DFT results

* TiIr2 in Fd-3m: RPA@r²SCAN energy relative to the Cmmm structure 435.2 meV/atom
* U3O8 in Cmcm, no. 63: BEEF-vdW (remark: doubtful: it includes the strain energy of another functional's geometry) energy relative to the Cmmm structure 1.15 meV/atom
* ZnNi5 in P-62m, no. 189: MS-B86bl (remark: doubtful: it includes the strain energy of another functional's geometry) energy relative to the Cmmm structure 37.31 meV/atom
* Pt5Cu in P-62m, no. 189: vdW-DF2 (remark: doubtful: it includes the strain energy of another functional's geometry) energy relative to the Cmmm structure 68.81 meV/atom
* La4PTe3 in R-3m, no. 166: DFT-HSE06 (remark: doubtful: it includes the strain energy of another functional's geometry) energy relative to the Cmmm structure 9.02 meV/atom
* NbSi in P6_3/mmc, no. 194: rSCAN (remark: doubtful: it includes the strain energy of another functional's geometry) energy relative to the Cmmm structure 7.51 meV/atom
* Li7Cu in C2/m, no. 12: DFT (LDA) (remark: doubtful: it includes the strain energy of another functional's geometry) energy relative to the Cmmm structure 1.25 meV/atom
* Zr5Tl in P-62m, no. 189: AM05 (remark: doubtful: it includes the strain energy of another functional's geometry) energy relative to the Cmmm structure 48.65 meV/atom
* CuPt-type InGaAs2: DFT-PBEsol energy relative to the Cmmm structure -370.1 meV/atom
* Mo2Co3Al in P6_3/mmc, no. 194: DFT (LDA) (remark: doubtful: it includes the strain energy of another functional's geometry) energy relative to the Cmmm structure -42.03 meV/atom
* SrLaVO4 in Cmcm, no. 63: DFT-HSE06 (remark: doubtful: it includes the strain energy of another functional's geometry) energy relative to the Cmmm structure 12.59 meV/atom
* AuZn5 in Amm2, no. 38: TPSS (remark: doubtful: it includes the strain energy of another functional's geometry) energy relative to the Cmmm structure -14.68 meV/atom
* AgSbTe2 in Amm2, no. 38: PET-MAD-S 1.6 (machine-learned potential) energy relative to the Cmmm structure 0.95 meV/atom
* Mg5Y in P6/mmm, no. 191: DFT-HSE06 (remark: doubtful: it includes the strain energy of another functional's geometry) energy relative to the Cmmm structure 45.07 meV/atom